{"compound": "Ag3Co5", "space_group": "Pmm2, orthorhombic", "method": "r2SCAN", "spin polarisation of the electronic states near the Fermi level [%]": -63.17, "largest atomic spin magnetic moment [μ_B]": 2.040}
{"compound": "MnPdNi4", "space_group": "F-43m", "system": "spins parallel", "method": "LDA", "remark": "doubtful", "spin polarisation of the electronic states near the Fermi level [%]": -9.35}
{"compound": "Al4AgCoRu3", "space_group": "Fmm2, orthorhombic", "system": "+3.6% biaxial strain parallel to (001)", "method": "r2SCAN", "spin polarisation of the electronic states near the Fermi level [%]": -14.03, "largest atomic spin magnetic moment [μ_B]": 2.108, "elastic strain energy [meV atom⁻¹]": 22.64, "⟨σ∥⟩ (tension positive) [GPa]": 7.323}
{"compound": "Ni2SSe", "space_group": "P-4m2", "system": "on the lattice of Pt2SSe", "method": "r2SCAN", "spin polarisation of the electronic states near the Fermi level [%]": -36.92}
{"compound": "NdAs2O4Cl", "space_group": "P4/mmm, tetragonal", "method": "BEEF-vdW", "spin polarisation of the electronic states near the Fermi level [%]": 97.08, "largest atomic spin magnetic moment [μ_B]": 2.842}
{"compound": "Mn2Ni3", "space_group": "R-3m", "system": "-3.6% biaxial strain in the (10-10) plane, other dimensions held", "method": "r2SCAN", "spin polarisation of the electronic states near the Fermi level [%]": -21.56}
{"compound": "Co5MgBaP2", "space_group": "P4/mmm, tetragonal", "method": "optPBE-vdW", "spin polarisation of the electronic states near the Fermi level [%]": -49.94, "largest atomic spin magnetic moment [μ_B]": 1.379}
{"compound": "CoFe7", "space_group": "Fm-3m, cubic", "method": "r2SCAN", "spin polarisation of the electronic states near the Fermi level [%]": -71.41, "largest atomic spin magnetic moment [μ_B]": 2.907}
{"compound": "NiPd3Fe3Mn", "space_group": "Pmm2, orthorhombic", "system": "+2.4% biaxial strain parallel to (001)", "method": "vdW-DF-cx", "spin polarisation of the electronic states near the Fermi level [%]": -58.62, "largest atomic spin magnetic moment [μ_B]": 3.575}
{"compound": "RuTlCsF6", "space_group": "F-43m, cubic", "method": "r2SCAN", "spin polarisation of the electronic states near the Fermi level [%]": -100, "largest atomic spin magnetic moment [μ_B]": 1.552}
{"compound": "InIrCa2O6", "space_group": "C2/m, monoclinic", "method": "PBEsol", "remark": "doubtful: two programs disagree under PBEsol", "spin polarisation of the electronic states near the Fermi level [%]": -66.91}
{"compound": "NiK3O2", "space_group": "P4_2/mnm, tetragonal", "method": "PBEsol", "spin polarisation of the electronic states near the Fermi level [%]": -98.17, "largest atomic spin magnetic moment [μ_B]": 0.755}